First-principles data

When ZnAl2O4 spinel (Fd-3m) is calculated with HSE06 hybrid DFT, the calculated band gap is 5.98 eV.
When monoclinic Sn3Pb2SeTe4 (C2/m, #12) is calculated with optB88-vdW, the calculated band gap is 0.21 eV.
When tetragonal IrRhPt4Al6 (I4/mmm, #139) is calculated with HSE06 hybrid DFT, the calculated band gap is 0.00 eV.
We ran HLE17 on monoclinic Hf2S3Se (Pm, #6) ((100) biaxial strain, ε_∥ = -2.25%, ε_⊥ = 0) and found that its calculated band gap is 0.87 eV.
When orthorhombic CoNi3Cu2Sn2 (Fmmm, #69) (P = 3 GPa) is calculated with DFT (PBEsol), the calculated band gap is 0.00 eV.
We ran HISS+SOC on trigonal SnGe3Si8 (P3m1, #156) and found that its calculated band gap is 0.55 eV.
When monoclinic Ca2LaTaO6 (P21/c, #14) is calculated with DD-PBE0+SOC, the calculated band gap is 6.13 eV.
We ran r2SCAN+SOC on Ba3In2As4 (C2/m) and found that its calculated band gap is 0.39 eV.
When TiSi2C3 (P3m1) (-1% uniaxial strain along [0001]) is calculated with GW (G0W0 from r2SCAN), the calculated band gap is 1.86 eV.
When trigonal KGeO6I (P312, #149) (+1.2% [1-100] uniaxial strain) is calculated with HSE06 hybrid DFT, the calculated band gap is 4.71 eV.
We ran LDA (VWN) on tetragonal CsLi2TeBr (I4mm, #107) (fixed CsLi2TeCl cell) and found that its calculated band gap is 2.52 eV.
When trigonal TaV3Si2C2 (P3m1, #156) is calculated with HSE06 hybrid DFT, the calculated band gap is 0.00 eV.
When tetragonal ZrPtIn5 (P4/mmm, #123) is calculated with HSE06 hybrid DFT, the calculated band gap is 0.00 eV.
When orthorhombic Br3F (Cmc21, #36) (P = 6 GPa) is calculated with DD-r2SCANH, the calculated band gap is 2.62 eV.
When tetragonal RuCoNiAl3 (P4mm, #99) (+2% (110) biaxial strain) is calculated with r2SCAN meta-GGA, the calculated band gap is 0.00 eV.
When rhombohedral Mg2Cu3Sb (R-3m, #166) is calculated with DFT (PBEsol), the calculated band gap is 0.00 eV.